First-principles data

crystal & symmetry & case & theory & remark & result \\
\hline
dangling bond on a Ge atom back-bonded to three Ge atoms, with H added, near the interface between GeO2 and Ge(001) & - & located in Ge, interface 1 at a distance of 0.8 Å & r2SCAN & one site in one model; a lower structure may be missing; not checked against measurements & binding energy (positive if bound) relative to a free H atom (charge 0 before and after) 3.04 eV; binding energy (positive if bound) relative to a free H atom (Fermi level at the VBM of Ge) 2.90 eV; binding energy (positive if bound) relative to a free H atom (Fermi level at mid-gap of Ge) 2.77 eV; binding energy (positive if bound) relative to a free H atom (Fermi level at the CBM of Ge) 2.64 eV \\
bulk diffusion of Si in W & - & - & RPBE & the same calculation in r2SCAN missed its lab check & energy of the substitutional Si above the most stable state of Si there 0.00 eV; energy of the pair of substitutional Si and a vacancy on W sites above the most stable state of Si there 2.90 eV \\
surface reaction CH3CH(CH3)OH_ads → CH3CH(CH2)OH_ads + H_ads on Ru(0001) with 9.8 × 10¹⁴ cm⁻² of preadsorbed O & - & A = 1.02 nm² & RPBE//rev-vdW-DF2 & the barrier may be too high, as the path starts above the reactants' lowest state & activation barrier from the adsorbed reactant 1.34 eV; energy of the transition state less that on the clean surface, both relative to the gas 0.26 eV \\
titanium monoaluminide (TiAl) & P4/mmm & L1₀, uniaxial strain perpendicular to (100), in-plane lattice clamped & r2SCAN & run without spin, though a magnetic state lies lower at the highest stress; past the first instability in r2SCAN & in-plane normal stress (along [010], at the highest stress, positive in tension) 10.6 GPa; in-plane normal stress (perpendicular to [010] in the plane, at the highest stress, positive in tension) 11.6 GPa; shortest Ti-Ti distance (among the unstrained crystal's neighbours, at the highest stress) 3.21 Å; longest Ti-Ti distance (among the unstrained crystal's neighbours, at the highest stress) 3.21 Å; shortest Al-Al distance (among the unstrained crystal's neighbours, at the highest stress) 3.21 Å; longest Al-Al distance (among the unstrained crystal's neighbours, at the highest stress) 3.21 Å \\
amorphous mixed oxide of indium, gallium and zinc in the atomic proportions 2:1:2 & - & O atom (bonded to 2 Ga and 1 Zn; 2.75 Å from the defect) at an O vacancy holding one H (charge +1; as H on metal; the missing O was bonded to 1 In, 1 Ga and 1 Zn; nearest metals Ga at 1.7 Å, In at 2.3 Å, Zn at 2.4 Å, In at 3.3 Å and Zn at 3.3 Å) & r2SCAN & not checked against measurements; a learned potential made the glass; without the cell's charged background, about 0.2 eV higher per unit of positive charge; with the core hole its sign may differ & initial-state O 1s binding-energy shift (relative to its element's mean in the defect-free film) 0.22 eV; initial-state O 1s binding-energy shift (relative to the same atom without the defect) -0.19 eV \\
amorphous In-Ga-O with In:Ga = 3:1 & - & O atom (bonded to 4 In; 2.88 Å from the defect) at interstitial H (charge -1; as a hydroxyl; nearest metals In at 2.6 Å, In at 2.6 Å, In at 2.7 Å, In at 2.7 Å and In at 3.1 Å) & r2SCAN & not checked against measurements; a learned potential made the glass; metals trap two of the electrons, and in HSE06 such forms are almost never as stable as charge +1; includes a lasting rearrangement of the glass; without the cell's charged background, about 0.2 eV higher per unit of positive charge; with the core hole its sign may differ & initial-state O 1s binding-energy shift (relative to its element's mean in the defect-free film) -0.36 eV; initial-state O 1s binding-energy shift (relative to the same atom without the defect) 0.06 eV \\
a 2-atom Zn cluster on hydroxylated monoclinic HfO2(-111), with 2.3 terminal OH and 2.3 bridging OH per nm² & - & lowest flat-lying form & r²SCAN+rVV10 & - & shortest Zn-Zn distance within the cluster 2.65 Å; shortest distance to a surface O atom 2.13 Å; net Bader charge on the cluster 0.16 e; net Hirshfeld spin moment on the cluster 0.0 μB; adhesion energy against the free cluster frozen in this shape (positive if bound) 1.01 eV \\
elemental silicon (Si) & - & (Li_i + Pt_Si) complex, global-minimum configuration found for each charge state & r2SCAN & the spin is unsure & transition level above valence band (+1/0) 0.34 eV; pressure coefficient of the transition level's height above the valence band (+1/0) 2 meV/GPa; pressure coefficient of the transition level's depth below the conduction band (+1/0) -20 meV/GPa \\